Simulation summary

r2SCAN molecular dynamics predicts that one impact of a neutral 15 eV He atom on pristine W(100) (incident along the normal, on a line that passes 0.19 Å from W 1.5 Å below the top and 0.21 Å from W 4.7 Å below the top, slab at 0 K, depths below the host's highest atom, negative above it) (remark: one trajectory, not a mean) has a kinetic energy of the slab (at 79.3 fs) of 0.32 eV.